Calculated properties

Formula; Space group; System; Method; Remark; Result
polar orthorhombic (Pca21) HfO2 with Mg on 3.12% of the cation sites and compensating vacancies on 1.56% of the O sites; -; (111) film at -2% biaxial strain, one quasi-random Hf31MgO63 cell, lowest unconstrained path found for polarization reversal in 32 formula units; LDA; not checked against measurements; transition-state energy for polarization switching, relative to the initial polar state 29.5 meV per formula unit
neon–antimony neutral-atom pair in isolation; -; head-on impact, CM-frame energies, lowest electronic state obtained; scalar-relativistic ωB97M-V; not checked against measurements; "r_min at 1000 eV 0.500 angstrom; r_min at 3000 eV 0.3309 angstrom"
surface reaction AlH2(Me-amd)(ads) → AlH2(ads) + Me-amd(ads) on Rh(111); -; Me-amd: N,N'-dimethylacetamidinate; harmonic transition-state theory on rev-vdW-DF2; "this method missed its lab check on barriers; a bond is so stretched that an adsorbate may be little more than its pieces"; "log10 of the forward rate coefficient in s⁻¹ at 200 °C 2.8; log10 of the forward rate coefficient in s⁻¹ at 300 °C 4.0; log10 of the forward rate coefficient in s⁻¹ at 400 °C 4.9; log10(k_rev/s⁻¹) at 300 °C, per site at unit coverages 11.3"
the gas-phase reaction TeMeCl → TeMe + Cl; -; -; PBE0-D3(BJ); -; "Te-Cl bond distance to the departing ligand in the reactant complex 2.338 angstrom; summed Wiberg-Mayer bond order to the departing ligand 0.88; relaxed force constant (1/compliance constant) of the scissile bond 232 N/m; total Bader charge of the departing ligand in the reactant complex -0.48 e; electronic dissociation energy to unrelaxed fragments 291 kJ/mol"
diffusion of subsurface H toward the Pt(111) surface; -; hydrogen at 2.1 atoms/nm², resurfacing from the most favorable site at most 2.15 Å deep to the most favorable surface site, quantum tunneling not included; RPBE + harmonic transition-state theory on rescaled rev-vdW-DF2 geometries and vibrations; -; "common logarithm of the first-order rate constant (s⁻¹) at 200 °C 12.8; common logarithm of the first-order rate constant (s⁻¹) at 300 °C 12.9; common logarithm of the first-order rate constant (s⁻¹) at 400 °C 13.0"
clean tungsten (110) surface; -; "reaction MoCl5 → MoCl4* + Cl* at a full inhibitor layer of pyrrole (bound by pyrrole → C4H4N* + ½ H2; 4.7 per nm²), less one molecule per cell,, 1.48 nm² supercell"; r2SCAN+rVV10; "not checked against measurements; from a constrained structure, not a true saddle"; "ΔETS (vs. separated reactants) -2.47 eV; ΔE‡ shift of the TS level by the inhibitor (inhibited − uninhibited, best site on each) 4.28 eV"
formation of rearranged SiH3N⁺ from NSi2H6 by electron impact in the gas phase (other products: SiH3 + 2e⁻); -; parent molecule: disilylaminyl radical; r2SCAN-D4//ωB97X-D3(BJ); not checked against measurements; thermochemical threshold at 0 K 10.96 eV
H/Si(001)-(2×1) with ε∥ = +3.0%; -; "reaction Si2H6(g) + H* → SiH3* + SiH4(g) (exchange with a surface group; the molecule's Si atom gives one of its own H atoms to the leaving group, and takes the surface's) at a surface Si atom, 2.51 nm² surface cell"; transition-state theory on ωB97M-V//r2SCAN+rVV10 with a CCSD(T) cluster correction; not checked against measurements; "log10 of the reaction rate per free site in s⁻¹ from the gas at 1 Torr and 400 °C -8.7; log10 of the reaction rate per free site in s⁻¹ from the gas at 1 Torr and 600 °C -6.0; log10 of the reaction rate per free site in s⁻¹ from the gas at 1 Torr and 800 °C -4.3; log10 of the reaction rate per free site in s⁻¹ from the gas at 1 Torr and 1000 °C -3.1; log10 of the surface reaction rate constant in s⁻¹, starting from the adsorbed state, at 400 °C -1.6; log10 of the surface reaction rate constant in s⁻¹, starting from the adsorbed state, at 600 °C 1.7"
gaseous GeH2(CO); -; name: carbonyldihydridogermanium; ωB97M-V without VV10//ωB97X-D3(BJ); not checked against measurements; isotropic static electronic polarizability 8.22 Å³
amorphous In-Ga-Zn oxide (In:Ga:Zn = 2:1:1); -; "O atom (bonded to 2 In and 1 Ga; 2.46 Å from the defect) at interstitial H (charge -1; as a hydroxyl; nearest metals Zn at 2.4 Å, Zn at 2.5 Å, In at 2.6 Å, In at 2.8 Å and In at 3.0 Å)"; r²SCAN; "such values missed their lab check; a learned potential made the glass; metals trap two of the electrons, and in HSE06 such forms are almost never as stable as charge +1"; "electric quadrupole coupling constant C_Q of the O-17 nucleus 4.44 MHz; η (EFG) 0.33"
gas-phase reaction SiCl(CH3)3 + SiH(OSiH3)3 → SiH(CH3)3 + SiCl(OSiH3)3; -; "second reactant: a molecular model of a hydride; surface modeled: silica"; r2SCAN-D4//ωB97X-D3(BJ); not checked against measurements; 298 K activation enthalpy for the singlet channel measured from the separated-reactant asymptote 160.2 kJ/mol
self-trapped holes (a peroxide at charge +2) in amorphous In-Ga oxide (In:Ga = 3:1); -; charge +2, as a peroxide ion, with O bonded to In at 2.26 Å, and O bonded to Ga at 1.89 Å, In at 2.12 Å; r²SCAN; a learned potential made the glass; "oxygen–oxygen bond length 1.488 angstrom; highest harmonic wavenumber of the defect with the host atoms frozen 858 cm-1; mean atoms-in-molecules (AIM) charge of that oxygen -0.71 e"
Si2H6 adsorbed on Mo(110) precovered with 8.9 Cl per nm²; -; 1.12 nm² cell; rev-vdW-DF2; "this method missed its lab check on clean surfaces; an adsorbed state may be short-lived"; adsorption energy E_ads (negative = bound) -0.30 eV
Ga-Zn-O in the amorphous phase (Ga:Zn at. ratio 5:1); -; "Ga atom (neighbours O at 1.85, 1.85 and 1.91 Å; H at 1.55 Å; nearest metal Ga at 2.73 Å; 1.55 Å from the defect) at interstitial H (charge -1; as H on metal; nearest metals Ga at 1.5 Å, Ga at 2.0 Å, Ga at 3.2 Å, Zn at 3.3 Å and Ga at 3.6 Å)"; r²SCAN; "such values missed their lab check; a learned potential made the glass; usually not the lowest form at this charge; includes a lasting rearrangement of the glass; the sign means little, as η is near 1"; "C_Q (e²qQ/h) of ⁷¹Ga -25.1 MHz; η (EFG) 0.96"
gas-phase DEA reaction MoClBr3 + e⁻ → MoClBr2⁻ + Br; -; -; PBE0-D3(BJ)//ωB97X-D3(BJ); not checked against measurements; thermochemical threshold at 0 K 0.33 eV
NbNiP2; Pnma; r2SCAN structure, axes b < a < c; r2SCAN + SOC; -; average Fermi velocity 3.91 ×10⁵ m/s
diffusion of the Al self-interstitial along the coincidence interface of NiAl(110) with two sheets of graphene; -; 9:20 coincidence cell, 30° rotation, graphene strained 0.8% and -1.2%; RPBE+D4; "the same calculation in r2SCAN missed its lab check; an idealized interface; its dispersion energy is unsure; the defect's lowest form includes an antisite, and might come apart"; defect segregation energy with respect to bulk NiAl (negative = bound) -4.67 eV
low-density a-InGaZnO4 model with ρ = 5.24 g·cm⁻³; -; "Zn atom (bonded to 4 O; 2.95 Å from the defect) at an O vacancy (charge 0; the missing O was bonded to 1 Ga and 2 Zn; nearest metals Ga at 1.6 Å, Zn at 1.7 Å, Zn at 2.1 Å, Zn at 2.9 Å and Ga at 3.0 Å)"; LAK on r2SCAN geometries; "such values missed their lab check; a learned potential made the glass; includes a lasting rearrangement of the glass"; zinc-67 quadrupolar coupling C_Q -15.7 MHz
gas-phase dissociative ionization e⁻ + TaF5(OMe2) → TaF5⁺ + Me2O + 2 e⁻; -; -; B2GP-PLYP-D3(BJ)//ωB97X-D3(BJ); not checked against measurements; thermochemical threshold at 0 K 14.57 eV
cubic TiN; No. 225; open step along [11-2] on the N-terminated (111) surface, unreconstructed, one layer high, from the vicinal (375) surface with terraces 7.4 Å wide, lowest-energy edge termination in PBEsol at midway chemical potentials, whose least coordinated atom is N with 3 neighbours, with 1 fewer N atom per period than the crystal and its terraces would have, mean over the N atoms with 3 neighbours within 2.53 Å; PBEsol; -; "displacement Δz from the ideal bulk site along the outward normal of the vicinal surface -0.17 angstrom; average bond length change relative to bulk -9.0 %"
monolayer Ga2S3 in the α-In2Se3 structure; -; at +4% biaxial strain, in a form with sixfold metals and the middle anion moved along a lattice vector, on the polar form's lattice; PBEsol; not checked against measurements; energy relative to the polar phase 61.66 meV per 5-atom cell
cubic C; No. 227; (111) lamella of four hexagonal-stacked layers, interface pair recurring every 51 Å; HSE06 on r2SCAN geometries; not checked against measurements; calculated bandgap of the fault-free crystal 5.296 eV
cubic RuAl; No. 221; brittle cleavage parallel to the (211) crystallographic plane, cleavage across an interplanar gap of 1.22 Å, exposing Ru and Al atoms on each side; r²SCAN; r2SCAN probably overstates the clean faces' magnetism; "traction at a rigid opening displacement of 1.4 Å 21.3 GPa; traction at a rigid opening displacement of 1.9 Å 12.8 GPa; traction at a rigid opening displacement of 2.6 Å 5.49 GPa; traction at a rigid opening displacement of 3.6 Å 1.46 GPa"
BF3 on hydroxylated anatase TiO2(001) with 4.7 terminal OH per nm²; -; molecular adsorption, coverage 0.78 nm⁻²; rev-vdW-DF2//r2SCAN+rVV10; "not checked against measurements; the real surface's reconstruction is left out"; adsorption energy (negative if bound) -0.84 eV
low quartz (SiO2); -; defect pair of C at the Si position and Ge at the Si position (C_Si–Ge_Si), charge +1, spin 1/2, about C1 symmetry, nucleus: Si with 4 O at 1.61 Å, 4.12 Å from the atom with the most spin; DD-PBE0 on HSE06 geometries; -; N↑ − N↓ in the atom's Voronoi cell 0.000 electrons
Ta(CH3OH)N adsorbed on N-terminated ε-TaN(10-11); -; -; optB88-vdW//rev-vdW-DF2; the same calculation in rev-vdW-DF2 missed its lab check; formation energy with Ta(s), CH4(g), H2O(g), NH3(g) and H2(g) as reference species -0.88 eV
LuNi2Ge2; I4/mmm; -; PBEsol; not checked against measurements; "AFS (sum of spin-up and spin-down) 29.3 Å⁻²; average Fermi velocity 5.28 ×10⁵ m/s; DOS at EF 0.644 states/(eV atom)"
monoclinic HfO2; No. 14; W at the Hf position (W_Hf), μ_tot(q = +1) = 1 μB, μ_tot(q = 0) = 2 μB; HISS; such values missed their lab check; "Franck–Condon shift dFC in charge state +1, from the geometry of charge state 0 1.04 eV; Huang-Rhys parameter for charge state +1, from the relaxed geometry of charge state 0 19; effective phonon energy ħΩ in charge state +1, along the +1/0 configuration coordinate 48 meV; Franck–Condon shift dFC in charge state 0, from the geometry of charge state +1 1.08 eV; Huang-Rhys parameter for charge state 0, from the relaxed geometry of charge state +1 20; effective phonon energy ħΩ in charge state 0, along the +1/0 configuration coordinate 47 meV"
monoclinic ZrO2(-111) hydroxylated to 4.5 bridged OH groups/nm²; -; "surface O atom (bonded to 2 H and Zr; donating an H bond to O; 0.9 Å above the adsorbate-free surface's top heavy atom) beside reacted CF3COOH (split into C2F3O2 (on Zr) and H (on O)), surface coverage 0.75 nm⁻²"; r2SCAN+rVV10; other products may be lower; "shortest O-H bond distance 0.97 angstrom; d_max(O–H) 0.99 angstrom; r(O-Zr) 2.29 angstrom; H-to-acceptor separation in the H bond donated to oxygen 1.79 angstrom"
amorphous Al2O3 film surface with an areal OH density of 7.2/nm²; -; reaction OH* + MeSH → SMe* + H2O (MeSH = methanethiol), 1.11 nm² supercell; optB88-vdW//r2SCAN+rVV10; "not checked against measurements; one patch of a glass that a learned potential made; the gaseous product is hardly bound there; the product isn't quite the equation's; the slab has a lower form"; reaction energy from the separated reactants to the adsorbed products 0.35 eV
Ti-doped polar orthorhombic HfO2 (Pca2₁) with Ti on 12.5% of cation sites; -; stress-free, Hf28Ti4O64 SQS supercell, one configuration; LDA; -; "direction-averaged clamped-strain static permittivity 24.5; ε11^S (static, a = long axis) 22.0; clamped static relative permittivity along b 27.4; ε33^S (static, polar axis c) 24.0"
CH3CHC adsorbate on Ru(10-11); -; -; rev-vdW-DF2; -; "net adsorbate charge (Bader partitioning of the electron density) -0.58 e; change in work function due to adsorption of one adsorbate per 0.93 nm² -0.45 eV; maximum harmonic vibrational wavenumber of the adsorbate 2996 cm-1"